Computed values

When an unsupported 0.48-nm-thick nanosheet with (0001) faces, made of hexagonal MoP in P-6m2 (3-atomic-layer slab, P termination on both surfaces, 300 K, current ∥ [1-100]) is calculated with PBEsol on rescaled r²SCAN geometries (remark: not checked against measurements; a lower magnetic state may have been missed), the ballistic conductance per width is 7.95 G₀/nm, the ballistic conductance per cross-sectional area is 1.30 ×10¹⁵ S/m², the ratio to the bulk's ballistic conductance per area is 2.10 and the ratio to the bulk's conductivity (at the same constant relaxation time) is 1.20.
When polar orthorhombic ZrO2 (space group 29) with cation-site Zn at 6.25% and compensating O vacancies on 3.12% of the O sublattice (zero stress, one Zr30Zn2O62 SQS supercell, coherent switching path through the t-phase) is calculated with DFT (r2SCAN) (remark: not checked against measurements), the switching barrier is 14.4 meV per formula unit, the energy of the reversed state relative to the start, with the dopants left in place is 1.1 meV per formula unit and the spontaneous polarization (half the charge switched along c) is 42.8 μC/cm².
We ran ωB97M-V//ωB97X-D3(BJ) on the unimolecular decomposition of WOS2(g) to WS2(g) and O(g) (remark: not checked against measurements; a ground state's spin is unsure) and found that its bond dissociation energy at 0 K is 6.36 eV.
We ran DFT (r2SCAN) on an unsupported 2.99-nm-thick nanosheet with (0001) faces, made of hexagonal Ru in P63/mmc (14 atomic planes, ordered array of 7.9 O adatoms per nm² on the upper surface, at 300 K, current flow in the [11-20] direction, resolved by projecting onto atom-centered spheres) (remark: a slightly lower magnetic state may exist) and found that its share of the ballistic conductance (layer 12 from the top) is 6.8 %, its share of the ballistic conductance (layer 13 from the top) is 6.5 % and its share of the ballistic conductance (layer 14 from the top) is 9.3 %.
When the fcc Ir(111) / D022 Al3Ti(112) junction (sequence from the lowest layer up, 13:3 near-coincidence of surface cells, strains within 2.3%, 21° rotation between one crystal's close-packed rows and the next's) is calculated with r²SCAN + Landauer transport (remark: this method missed its lab check on sharp joins of pure metals; an idealized interface; it has moments that may be an artifact), the specific resistance is 1.53 fΩ m², the mean electron reflection probability (incident from the lower Ir) is 81.1 %, the mean electron reflection probability (incident from the upper Al3Ti) is 29.4 % and the Landauer conductance per area is 0.3611 ×10¹⁵ S/m².
We ran PBEsol ΔSCF on r²SCAN+rVV10 geometries on a C atom (in CCl2; bonded to 2 Cl) of reacted CCl4 (split into CCl2 (on Cu) and 2 × Cl (on Cu)) on pristine Cu(111) (adsorption density 1.14 nm⁻²) (remark: its lab check passed, but had no case like this; other products may be lower) and found that its core-level C 1s binding energy (from the Fermi level, calibrated to one measured line) is 284.38 eV.
We ran r²SCAN+rVV10 on an unsupported 6-cation-layer (001) slab cleaved from ferroelectric o-ZrO2 (Pca21) (polar axis c, each side gains 1 H2O for every 27 Å² cell, face names follow the film's polarization when cut) (remark: not checked against measurements; the film left that phase as it relaxed, and what it became depends on the search) and found that its spacing between cation layers 1 and 2 (counted from the polarization's positive face) is 2.602 Å, its spacing between cation layers 2 and 3 (counted from the polarization's positive face) is 2.650 Å, its spacing between cation layers 3 and 4 (counted from the polarization's positive face) is 2.646 Å, its spacing between cation layers 4 and 5 (counted from the polarization's positive face) is 2.645 Å and its spacing between cation layers 5 and 6 (counted from the polarization's positive face) is 2.614 Å.
When the second transition state in the aqueous cleavage of the Si-N bond of Si(OH)3-NH2 (a cluster model of silicon nitride) by F⁻ (4 further explicit waters, etchant at 1 mol/L, associative path; at this point: H transfer) is calculated with ωB97M-V/SMD//B3LYP-D4, the Si-N Wiberg bond order (bond to the leaving group) is 0.55, the intrinsic atomic orbital charge on the central Si is 1.88 e and the intrinsic atomic orbital charge on the leaving N is -0.91 e.
When gaseous PPhCl2 (name: dichloro(phenyl)phosphine) is calculated with B2GP-PLYP-D3(BJ)//ωB97X-D3(BJ) (remark: not checked against measurements), the vertical ionization energy is 9.41 eV, the adiabatic ionization energy is 8.56 eV, the vertical electron affinity is 0.02 eV, the adiabatic electron affinity is 1.09 eV and the anion vertical detachment energy is 3.43 eV.
When an O atom (bonded to 1 Si at 1.69 Å, 1 Zr at 2.17 Å and 1 Hf at 2.24 Å; 3.7 Å from the defect's centre; 1.2 Å into the orthorhombic Hf0.5Zr0.5O2 from the interface) at an O vacancy (charge +2; 2.1 Å into the amorphous SiO2 from the interface) in a stack of orthorhombic Hf0.5Zr0.5O2(100) on amorphous SiO2 is calculated with hybrid DFT (HSE06) (remark: one small model of the interface; the alloy is an ordered stand-in; includes a wider rearrangement of the stack), the intrinsic-atomic-orbital (IAO) charge of O (ground state) is -0.89 e.
We ran RPBE//rev-vdW-DF2 on the reaction SiH2Cl* → SiH2* + Cl* on Si-terminated MnP-type RhSi(011) (axes b < a < c) and found that its activation barrier from the adsorbed reactant is 0.11 eV.
When the etch step (*Ge)(*GeH)2GeH + H2O(g) + H2O(g) → (*GeH)2GeH(OH) + *GeH + H2O(g) (H2O breaking the Ge-Ge back bond, with a second H2O as the proton's relay) on (110) surface of germanium with every outermost atom terminated by a single hydrogen atom (cell area 1.36 nm²) is calculated with r²SCAN+rVV10 (remark: not checked against measurements), the co-adsorption energy of both molecules before reaction (negative if bound) is -0.54 eV, the reaction energy (from the separated reactants to the separated products) is 0.57 eV, the reaction energy (from the separated reactants to the separated products, at the best site found) is 0.52 eV, the reaction energy (from the separated reactants to the adsorbed products, before desorption) is 0.46 eV and the desorption energy of the gaseous product is 0.11 eV.
We ran RPBE//rev-vdW-DF2 on H atom transfer from adsorbed AlH(CH3)2I to the Al-terminated θ-CuAl2(001) surface, leaving Al(CH3)2I* (remark: this method puts whole depositions too far uphill) and found that its reaction energy (each species adsorbed separately) is 0.27 eV.
When a C atom (bonded to 3 H and Al; one of 2 alike) of intact adsorbed AlMe2Cl on Mo(110) surface with a 1/2 ML (2×1) oxygen overlayer in threefold sites (adsorption density 0.89 nm⁻²) is calculated with PBEsol ΔSCF on r²SCAN+rVV10 geometries (remark: its lab check passed, but had no case like this; at best metastable, as a reacted form is lower), the core-level C 1s binding energy (from the Fermi level, calibrated to one measured line) is 283.38 eV.
We ran ωB97X-D3(BJ) on an intermediate in the gas-phase formation of BClF2 and BCl2F from BF3 and BCl3 via ligand exchange (on the singlet surface, new bonds made with the old ones still present) and found that its entropy at 298 K and 1 bar relative to the separated reactants is -151.6 J/(mol K) and its total Hirshfeld charge on the first reactant's atoms is -0.04 e.
We ran scalar-relativistic ωB97M-V on the Ca–Mo pair (neutral atoms, isolated) (collision: head-on, energy: CM frame, electronic state: lowest found) (remark: not checked against measurements) and found that its distance of closest approach (at 1000 eV) is 0.571 Å and its distance of closest approach (at 3000 eV) is 0.3907 Å.